formula, symmetry, case, method, remark, result
orthorhombic AlB2N2P, "Amm2, No. 38", -, r²SCAN+rVV10, doubtful, harmonic average of the effective mass of holes over crystal directions 0.651 m_0
In3P2Sb, P3m1, +2% biaxial strain in the (0001) plane, r2SCAN, -, volume per atom 29.6 Å^3/atom
ordered MnSe0.5Te0.5, -, nanosheet, MACE-MPA-0 (machine-learned potential), not the ground state, formation enthalpy -0.22 eV/atom
trigonal Mg3CdZn2Se6, "P3m1, No. 156", -, PBE, without LO-TO splitting, highest optical phonon frequency at Γ 314 1/cm
TlGaSSe, -, nanosheet, SCAN, doubtful, ionization energy 5.70 eV
ordered Ge0.5Sn0.5SSe, -, "nanosheet, uniaxially strained by +2.4% along a shortest lattice vector", HSEsol, -, electron affinity (EA) 5.58 eV
Rb, Im-3m, -, r²SCAN+D3(BJ), -, N(E) within ~0.2 eV of EF 0.822 states/eV per atom; mean Fermi velocity ⟨vF⟩ 8.149 10⁵ m/s
orthorhombic Ir2CoPtAl4, "Cmmm, No. 65", -, MACE-MPA-0 (machine-learned potential), -, lowest q = 0 optical phonon frequency ν_opt (minus sign if imaginary) 85.23 1/cm